DFT results

Crystal & Space group & Theory & Remark & Hole mass (harmonic mean over directions) [m_e] \\
\hline
TlInBi2O8 & C2/m & r2SCAN meta-GGA & doubtful & 2.275 \\
LiGaSbH & P3m1 & vdW-DF2 & - & 0.104 \\